| compound | space group | case | method | theoretical smallest direct gap [eV] | strain energy Es [meV per atom] | average in-plane stress (σxx + σyy)/2 (tensile > 0) [GPa] |
|---|---|---|---|---|---|---|
| trigonal Mg5ZnS2Te4 | P3m1 | (0001) in-plane biaxial strain of -1.2% | DFT-HSE06 | 2.441 | 2.175 | -1.013 |